Calculated properties

Hf3Fe2CoPt6 (space group C2/m) by PBEsol (remark: doubtful: it relaxed to a cell whose proportions differ from the given one's by over 8%) -> energy of mixing ΔE$_{mix}$ (reference states: HfCoPt$_2$ and HfFePt$_2$, both in space group P4/mmm) 6.120 meV/atom, ν (Hill average) 0.281, longitudinal acoustic velocity (polycrystalline average) 4.748 km/s, polycrystalline transverse sound velocity 2.622 km/s, Debye temperature from elastic constants 353.6 K
Hf$_3$FeCo$_2$Pt$_6$ (space group C2/m, no. 12) by r2SCAN+rVV10 (remark: doubtful: it includes the strain energy of another functional's geometry) -> energy of mixing ΔE$_{mix}$ (reference states: HfCoPt$_2$ and HfFePt$_2$, both in space group P4/mmm) 9.376 meV/atom